Calculated properties

orthorhombic Sn3Pd12Sb (space group Pmm2) / DFT-PBEsol / N(E) within ~0.4 eV of EF 0.436 states/eV per atom
half-Heusler PtTiGe (space group F-43m) / hybrid DFT (HSE06) / calculated bandgap 1.7 eV